## reactant complex of the gas-phase oxidative addition Rh(EtCp) + HCl → RhH(EtCp)Cl, spin multiplicity 3
PW6B95-D3(BJ)//ωB97X-D3(BJ) results
remark: not checked against measurements
enthalpy at 298 K relative to the separated reactants: -47.5 kJ/mol

## the gas-phase reaction Zn(guan)2 → Zn(guan) + guan, guan: N,N'-diisopropyl-2-dimethylamidoguanidinato
ωB97M(2)//PBE0-D3(BJ) results
remark: not checked against measurements
bond dissociation enthalpy at 298 K: 384.6 kJ/mol

## gas-phase protolysis CuCl + CH3CH(CH3)OH → Cu(CH3CH(CH3)O) + HCl
r2SCAN-D4//ωB97X-D3(BJ) results
remark: the same calculation in ωB97M-V missed its lab check on transition metals' reaction enthalpies
reaction enthalpy at 298 K: 103.4 kJ/mol

## reactant complex of the gas-phase reaction HfCpCl3 + Si(OH)(OSiH3)3 → HfCp(OH)Cl2 + SiCl(OSiH3)3, singlet; second reactant: a molecular model of a lone silanol; surface modeled: silica
PW6B95-D3(BJ)//ωB97X-D3(BJ) results
remark: not checked against measurements
enthalpy at 298 K relative to the separated reactants: -68.5 kJ/mol